1. reconstructed variant of OH-bearing amorphous InGaZnO$_{4}$, recoil ejection of Ga from the surface, Ga bonded to 4 O atoms of the slab and 1.74 Å lower than the highest atom, initial velocity along the outward normal, 1.16 nm² supercell, T = 0 K: r2SCAN molecular dynamics (remark: not checked against measurements; a learned potential made the glass; from the kinematics of one elastic head-on hit from behind, so not a sputtering threshold) binary-collision lower limit on the He ion energy needed for the threshold recoil 77.9 eV, binary-collision lower limit on the Ne ion energy needed for the threshold recoil 23.0 eV, binary-collision lower limit on the Ar ion energy needed for the threshold recoil 17.3 eV, binary-collision lower limit on the Kr ion energy needed for the threshold recoil 16.1 eV, binary-collision lower limit on the Xe ion energy needed for the threshold recoil 17.7 eV, minimum electron kinetic energy needed to reach the recoil threshold 373 keV
2. atomic Cl adsorbed on Si-terminated TaSi2(10-12) precovered with 11.8 Si per nm², 1.53 nm² cell: rev-vdW-DF2 net charge of the adsorbed species by Bader analysis -0.73 e, adsorbate-induced work function change 0.10 eV, highest harmonic vibrational frequency of the adsorbate 331 1/cm
3. monoclinic ZrO2 (space group P21/c), Al on Zr's site next to Ta on Zr's site, charge 0, atom: Al with 6 O at 1.86 to 2.09 Å, part of the defect: PBEsol ΔSCF on r2SCAN geometries (remark: such values missed their lab check, which had only other elements) Al 2p core-level binding energy shift relative to substitutional Al on the Zr site in charge state -1 0.13 eV
4. ligand exchange Rh(hfac)(CO)$_{2}$ + AlH(CH$_{3}$)$_{2}$ → RhH(CO)$_{2}$ + Al(hfac)(CH$_{3}$)$_{2}$ in the gas phase, hfac: hexafluoroacetylacetonate: r2SCAN-D4//ωB97X-D3(BJ) (remark: not checked against measurements) H(TS) − ΣH(isolated starting reactants) at 298 K for step 2 of 2 on the singlet path -121.6 kJ/mol
5. free-standing (011) slab of monoclinic (P21/c) Hf$_{0.5}$Zr$_{0.5}$O$_{2}$ with 8 cation layers, Hf planes alternating with Zr planes, each surface with 1 excess O bound as peroxo species per 38 Å² cell: HSE06 on r2SCAN+rVV10 geometries (remark: not checked against measurements; the k-mesh can miss a band edge) ionisation potential referenced to the higher of the two faces' vacuum levels 7.94 eV, ionisation potential referenced to the lower of the two faces' vacuum levels 7.77 eV, χ (face with higher E$_{vac}$) 2.88 eV, EA (lower-vacuum-level face) 2.71 eV, calculated energy band gap (counting any surface states) 5.1 eV
6. AlN(10-10) slab with a single H adsorbed on every top-layer N and a single NH$_{2}$ on every top-layer Al, band of the rock of CH3 bonded to Si (mixed with the antisymmetric Si-C stretch of CH3 bonded to Si; the 3rd highest in wavenumber of 3 such; one mode per cell) at the reacting site after the step N-H* + SiMe3(NMe2) → N-SiMe3* + HNMe2, cell area 0.9 nm²: DFT (PBEsol) (remark: not checked against measurements; the product may have lower forms) I$_{IR}$ per cell (E ⊥ surface) 0.1 km/mol
7. abstraction reaction RhH(PF$_{3}$)$_{4}$ + NH$_{2}$ → Rh(PF$_{3}$)$_{4}$ + NH$_{3}$ in the gas phase: r2SCAN-D4//ωB97X-D3(BJ) (remark: the same calculation in ωB97M-V missed its lab check on transition metals' reaction enthalpies) molar reaction enthalpy Δ$_{r}$H at T = 298 K -115.8 kJ/mol
8. the gas-phase protolysis AlH(CH3)2 + PH3 → AlH(CH3)(PH2) + CH4: ωB97M-V//ωB97X-D3(BJ) molar reaction enthalpy Δ$_{r}$H at T = 298 K -45.4 kJ/mol, Gibbs free energy change for the reaction at 100 °C and 1 bar -42.8 kJ/mol, Gibbs free energy change for the reaction at 200 °C and 1 bar -42.4 kJ/mol, Gibbs free energy change for the reaction at 300 °C and 1 bar -42.1 kJ/mol, Gibbs free energy change for the reaction at 400 °C and 1 bar -41.8 kJ/mol
9. single Zn adatom at an A step (with a square microfacet) of Cu(111): r2SCAN+rVV10 (remark: this method missed its lab check on metal adatoms) E$_{ads}$ at the step foot (vs. free atom, negative = bound) -2.080 eV
10. beta-gallium oxide (space group #12), defect pair of hydrogen at an interstitial site and the oxygen self-interstitial, total spin moment of 1 μB in the 0 charge state and 0 μB in the -1 charge state, with a metastable structure in the -1 charge state: HISS (remark: one charge is never the lowest (negative U); the host also self-traps holes; such values missed their lab check) vertical PL energy, valence band hole captured by the defect at q = -1 1.08 eV, vertical photoionisation energy for hole release from charge state 0 5.32 eV
11. gallium nitride, defect pair of calcium replacing gallium and cadmium replacing gallium, charge -1, spin 1/2, about Cs symmetry, nucleus: Ga with 4 N at 1.94 to 1.96 Å, 3.34 Å from the atom with the most spin: hybrid DFT (HSE06) ⁶⁹Ga quadrupole coupling constant 4.02 MHz, asymmetry of the EFG tensor 0.43, spin density integrated over the atom's Voronoi cell -0.002 electrons, integrated p spin density inside the atomic PAW sphere -0.001 electrons
12. zinc oxide, defect pair of silver replacing zinc and sulfur replacing oxygen, charge 0, spin 1/2, about C3v symmetry, nucleus: O with 4 Zn at 1.96 to 1.98 Å, 5.41 Å from the atom with the most spin, mean of 3 alike: r2SCAN on HSE06 geometries (remark: in a test radical the isotropic part was over 25% off the all-electron value) isotropic ¹⁷O HFCC -7.18 MHz, A$_{dip}$(¹⁷O) (A∥ = A$_{iso}$ + 2A_dip) -3.04 MHz
13. interstitial O near the interface of SiO2 on the polar faces of Al0.25Ga0.75N, 2.4 Å into the Al0.25Ga0.75N from interface 2, the N face, (000-1), of Al0.25Ga0.75N against SiO2, bonded to 2 Al + 2 Ga at charge +2, bonded to 2 Al + 1 Ga at charge -2: DFT (r2SCAN) (remark: one site in one model; includes a wider rearrangement of the stack; not converged with the cell's size; an unsure charge correction; the same calculation in HSE06 missed its lab check) trap energy E$_{T}$ − E$_{V}$ for the 0/-2 transition, with respect to the Al$_{0.25}$Ga$_{0.75}$N valence band 1.83 eV
14. gaseous TaOI, name: iodooxotantalum: binary-encounter-Bethe (BEB) theory on G0W0 levels//ωB97X-D3(BJ) (remark: not checked against measurements; a ground state's spin is unsure) total ionisation cross section σ$_{ion}$ for 50 eV electrons 12.3 Å², total ionisation cross section σ$_{ion}$ for 70 eV electrons 12.4 Å², total ionisation cross section σ$_{ion}$ for 100 eV electrons 11.6 Å², total ionisation cross section σ$_{ion}$ for 200 eV electrons 8.90 Å², total ionisation cross section σ$_{ion}$ for 500 eV electrons 5.11 Å², total ionisation cross section σ$_{ion}$ for 1000 eV electrons 3.08 Å²
15. amorphous phase of In-Ga-Zn-O with 2:1:1 cation stoichiometry, In atom (with a share of the trapped electrons; neighbours O at 2.11, 2.12, 2.13 and 2.18 Å; nearest metal Zn at 2.83 Å; 2.09 Å from the defect) at an O vacancy (charge 0; the missing O was bonded to 3 In and 1 Zn; nearest metals Zn at 1.5 Å, In at 2.1 Å, In at 2.1 Å, In at 2.6 Å and In at 3.5 Å): DFT (r2SCAN) (remark: not checked against measurements; a learned potential made the glass; it may ionize in a larger cell; with the core hole its sign may differ) In 1s XPS binding energy shift (initial-state approximation) referenced to the mean of all In sites in the defect-free film 0.11 eV, initial-state In 1s core-level binding energy shift relative to the same atom in the defect-free structure 0.22 eV
16. amorphous oxide of In and Zn in the atomic ratio 2:1, O atom (bonded to 3 In; 1.93 Å from the defect) at interstitial H (charge -1; as a hydroxyl; nearest metals Zn at 2.4 Å, Zn at 2.5 Å, In at 2.7 Å, In at 2.8 Å and In at 3.0 Å): HSE06 on r2SCAN geometries (remark: such values missed their lab check; a learned potential made the glass; metals trap two of the electrons, and in HSE06 such forms are almost never as stable as charge +1; includes a lasting rearrangement of the glass) ¹⁷O quadrupolar coupling constant C_Q 3.60 MHz
17. (100) surface of TiN, initially bare, where 1.4 N per nm² are each replaced by 3 F, recoil ejection of TiF2 from the surface, E$_{kick}$ = 9.158 eV away from the surface along its normal, on TiF$_{2}$ as a whole incl. bridging ligands, single run, 4 Ti-N and 4 F-Ti anchoring bonds, Ti 1.79 Å below the topmost atom, 0.71 nm² cell, 0 K: r2SCAN molecular dynamics peak restoring force on the TiF$_{2}$ group 4.40 eV/Å, TiF$_{2}$ displacement along the outward normal at peak force 1.18 angstrom, polar ejection angle θ of TiF$_{2}$ at the moment of escape 44 degrees, translational kinetic energy of TiF$_{2}$ parallel to the surface at the moment of escape 0.66 eV, rotational and vibrational kinetic energy of TiF$_{2}$ on leaving the surface 0.24 eV, kinetic energy E$_{k}$ of the slab as the TiF$_{2}$ comes free of the surface 0.83 eV
18. beta-silicon nitride, defect pair of germanium replacing silicon and antisite silicon on the nitrogen sublattice, charge +2, spin 1/2, on the N site with 3 Si at a mean 1.74 Å, about Cs symmetry, nucleus: N with 3 Si at 1.72 to 1.74 Å, 3.99 Å from the atom with the most spin, mean of 2 alike: hybrid DFT (HSE06) isotropic ¹⁴N hfcc 1.71 MHz, nitrogen-14 anisotropic hyperfine parameter (A∥ − a)/2 0.60 MHz, ¹⁴N quadrupole coupling constant e²qQ/h -2.29 MHz, asymmetry of the EFG tensor 0.19, spin density integrated over the atom's Voronoi cell 0.009 electrons, s-orbital spin population in the atom's PAW sphere 0.001 electrons
19. amorphous In-Ga-Zn oxide (In:Ga:Zn = 10:1:1), In atom (neighbours O at 2.09, 2.09 and 2.18 Å; H at 2.00 Å; nearest metal In at 2.98 Å; 1.88 Å from the defect) with the most spin in its sphere at an O vacancy holding one H (charge 0; as H on metal; the missing O was bonded to 4 In; nearest metals In at 1.9 Å, In at 2.0 Å, In at 2.5 Å, In at 2.9 Å and In at 4.1 Å): DFT (r2SCAN) (remark: a learned potential made the glass; it may ionize in a larger cell; this form is never the stable one in HSE06) s-orbital spin population in the atom's PAW sphere 0.056 electrons, p component of the local spin magnetization in the PAW sphere 0.057 electrons, d component of the site-projected spin magnetisation (PAW sphere) 0.011 electrons
20. reaction Ru(hfac)2(CO)2* → Ru(hfac)2(CO)* + CO* on Ru(0001) precovered with 3.8 CO per nm², 1.59 nm² cell, hfac: hexafluoroacetylacetonate: RPBE//rev-vdW-DF2 (remark: the reactant is unbound in this method, so this means little) activation barrier relative to the adsorbed reactant 0.14 eV
21. rhenium (space group #194), Ir impurity: PBEsol on r2SCAN geometries (remark: the same calculation in r2SCAN missed its lab check on differences between solutes) Q$_{vac}$ (equilibrium, from the most stable site) 5.94 eV
22. OH-terminated monoclinic HfO$_{2}$(001) (7.6 bridging OH nm⁻²), band of the O-H stretch of hydrogen-bonded OH bonded to two Hf (one mode per cell) at the reacting site before the step O-H* + O-MoO2Cl* → (O)2MoO2* + HCl (earlier: MoO2Cl2 binds at O-H and loses Cl as HCl), cell area 1.1 nm²: r2SCAN+rVV10 (remark: such values missed their lab check in r2SCAN+rVV10) harmonic frequency 3028 1/cm, ω$_{harm}$ (D in place of H) 2208 1/cm
23. Si-O bond breaking by H$_{3}$PO$_{4}$ in the water-solvated Si(CH$_{3}$)(OH)$_{2}$-OSiH$_{3}$ cluster model of a low-permittivity organosilicate, 1 explicit waters beyond the reactants, c(etchant) = 1 mol/L, associative: PBE0-D3(BJ)/SMD//B3LYP-D4 (remark: this method missed its lab check) Gibbs free energy of association of the separated reactants into the reactant complex at 25 °C 6.0 kJ/mol, relative Gibbs energy of TS1 (Si-O bond forming and H transfer, 25 °C, separated reactants taken as zero) 90.6 kJ/mol, Gibbs free energy of the intermediate (adduct) relative to the separated reactants at 25 °C 62.2 kJ/mol, ΔG‡(TS2) with respect to the separated reactants for Si–O bond scission at 25 °C 65.0 kJ/mol, Gibbs energy ΔG of the post-reactive complex relative to the reactants at infinite separation (25 °C) 10.3 kJ/mol
24. cubic Y2O3 (space group Ia-3), Sc on Y's site, in its lowest form at each charge: hybrid DFT (HSE06) (remark: not checked against measurements) relaxation volume at charge +1, Fermi level at the top of the valence band -5.9 Å³, relaxation volume at charge +1, Fermi level at the bottom of the conduction band -1.3 Å³